Q: What does rev-vdW-DF2 give for the Ir_Al defect 2.7 Å beneath the Al-terminated (110) surface of γ-TiAl ((hkl) based on the 4-atom cell)?
A: The height of the iridium atom over the uppermost atoms of the pristine surface is -2.79 Å, the displacement Δr of Ir from its nominal lattice site is 0.05 Å, the Ir–Al nearest-neighbour distance is 2.71 Å, the Ir–Ti nearest-neighbour distance is 2.79 Å, the net Bader charge of Ir is -2.85 e and the max. host atom displacement is 0.08 Å.

Task: estimate the rev-vdW-DF2 result for a single Ir_Al defect in the first atomic layer of RhAl(110) (Al/Rh termination).
Answer: height of the iridium atom over the uppermost atoms of the pristine surface -0.01 Å, displacement Δr of Ir from its nominal lattice site 0.01 Å, Ir–Rh nearest-neighbour distance 2.64 Å, Ir–Al nearest-neighbour distance 2.81 Å, net Bader charge of Ir -0.60 e and max. host atom displacement 0.18 Å